DFT results

With DFT (r2SCAN), we obtain for a random alloy of BaSn0.095Ti0.905O3 (Pm-3m) (remark: The cell didn't keep the structure that is given, since the atoms of one kind of site moved 0.12 Å together, so its values are those of a distorted form) a mixing energy of -7.2 meV/atom, an interaction parameter of -0.415 eV per shared site, a density of 6.08 g/cm³ and a volume above Vegard's law of 1.8 %.

Calculations on zinc blende SZn(1 1 0) (SZn termination above SZn) with DFT (r2SCAN) yield a tensile surface stress averaged over directions of 0.2 N/m.

With DFT (r2SCAN), we obtain for the (11-1) surface of SnSi2O6 (C2/c) (ending in O over Si) a surface energy of 1.14 J/m2.

With PBE0, we obtain for N on O's site next to interstitial Cu in monoclinic HfO2 (P21/c) a binding energy (positive if they attract) (N_O(+2) + Cu_i(+2) → N_O–Cu_i(+4)) of -0.67 eV, a binding energy (positive if they attract) (N_O(0) + Cu_i(+2) → N_O–Cu_i(+2)) of 0.63 eV, a binding energy (positive if they attract) (N_O(-1) + Cu_i(+2) → N_O–Cu_i(+1)) of 0.63 eV and a binding energy (positive if they attract) (N_O(-1) + Cu_i(+1) → N_O–Cu_i(0)) of 0.83 eV.